{"formula": "rhombohedral GaAl₅N₅P", "sg": "R3, no. 146", "xc": "SG4", "volume per atom [Å³/atom]": 12}